{"compound": "TiRh2Al", "space_group": "P4/mmm", "method": "PBE", "remark": "without LO-TO splitting", "highest phonon wavenumber at q = 0 (without LO–TO splitting) [cm-1]": 301}